Simulation summary

When interstitial H in amorphous InGaZnO<sub>4</sub> (cooling rate of 3 × 10¹² K/s) (168-atom cell, configuration 1) is calculated with HISS (remark: a learned potential made the glass; not checked against measurements), the (+1/-1) transition level below the conduction band minimum (most stable site for each charge state, hydride only for charge -1) is -0.60 eV and the E<sub>C</sub> − ε(+1/-1) with each charge state at its lowest-energy site is -0.36 eV.